DFT results

DFT (LDA) predicts that rutile (TiO2) (biaxial ε∥ = -0.5%, (001) plane) (remark: without LO-TO splitting) has a highest zone-center phonon of 834 cm-1. Measurements on unstrained TiO2 (rutile, P42/mnm) find a highest zone-centre phonon of 826 cm⁻¹ (Raman-active B2g mode).

DFT (LDA) gives SiSn [Pmma] (-1% uniaxial strain parallel to [010]) (remark: without LO-TO splitting) a highest zone-center phonon of 409 cm-1.

PET-OMAD-S (machine-learned potential) gives Cs4Si3S3 [Fmm2] (remark: without LO-TO splitting) a highest zone-center phonon of 514 cm-1.

SevenNet-0 (machine-learned potential) predicts that Cd2SeS [P-4m2] (+1.5% biaxial strain in the (001) plane) (remark: without LO-TO splitting) has a highest zone-center phonon of 224 cm-1.